We ran DFT-LDA on monoclinic BaSrZrRuO6 (Cm) (remark: doubtful: it includes the strain energy of another functional's geometry) and found that its ΔH_f is -2.75 eV/atom.

We ran optB88-vdW on orthorhombic ordered Ga0.25Al0.75As (Amm2) (remark: doubtful: it includes the strain energy of another functional's geometry) and found that its ΔH_f is -0.53 eV/atom.